DFT results

| crystal | case | method | remark | molecular ΔE_ads (negative for binding) [eV] |
|---|---|---|---|---|
| amorphous SiO2 with 4.1 OH per nm² | HfCl4 adsorbed on a full inhibitor layer of benzotriazole (bound by benzotriazole + OH* → C6H4N3* + H2O; 2.1 per nm²), 1.45 nm² cell | ωB97M-V//r2SCAN+rVV10 | not checked against measurements; one patch of a glass that a learned potential made; the slab has a lower form | -1.22 |